Computed values

single quintuple layer of Ga₂SeTe₂ in the α-In₂Se₃ type with Se-Ga-Te-Ga-Te atomic sheets from the bottom, the polar form is the one with its fourfold metal below, in a form with one fourfold metal, as in the polar form, but sheared, on the polar form's lattice | r2SCAN+rVV10 (remark: not checked against measurements; rough, as the gap is nearly or fully closed; the gap closes away from the polar form, so it's sensitive to the k-mesh; the polar form is unstable) | energy relative to the polar form -9.91 meV per 5-atom cell
AlGaTe₃ monolayer, α-In₂Se₃ structure, tellurium-aluminum-tellurium-gallium-tellurium from the bottom, the polar form is the one with its fourfold metal below, in a form with one fourfold metal, as in the polar form, but sheared, on the polar form's lattice | r2SCAN (remark: not checked against measurements; the gap closes away from the polar form, so it's sensitive to the k-mesh; the polar form is unstable) | energy relative to the polar form -13.36 meV per 5-atom cell
single quintuple layer of Al₂SeTe₂ in the α-In₂Se₃ type with Se-Al-Te-Al-Te atomic sheets from the bottom, top-tetrahedral reversed form strained to the lattice of the bottom-tetrahedral polar form | HSE06 on r2SCAN+rVV10 geometries (remark: not checked against measurements) | energy relative to the polar form 81.70 meV per 5-atom cell | electrostatic potential step (vacuum above minus below) 1.776 V
AlInTe₃ monolayer, α-In₂Se₃ structure, tellurium-aluminum-tellurium-indium-tellurium from the bottom, centred-middle-anion AbCaB stacking, both metals sixfold, clamped to the polar lattice, referenced to the polar form with its fourfold metal below | r2SCAN+rVV10 (remark: not checked against measurements) | energy relative to the polar form 331.80 meV per 5-atom cell
single quintuple layer of In₂SeTe₂ in the α-In₂Se₃ type with Se-In-Te-In-Te atomic sheets from the bottom, reference: polar form with bottom tetrahedral metal, AbCaB configuration with both cations octahedral and the middle anion centred, at its own equilibrium lattice constant | r2SCAN (remark: not checked against measurements; rough, as the gap is nearly or fully closed) | energy relative to the polar form 115.07 meV per 5-atom cell